Calculated properties

With r²SCAN+rVV10, we obtain for hexagonal Li2Ba5W3O15 (space group P6_3mc, #186) a bulk modulus B of 106 GPa.

Calculations on rhombohedral TiW8 (space group R-3, #148) with r²SCAN yield a shear elastic modulus of 134 GPa and a Young's modulus of 350 GPa.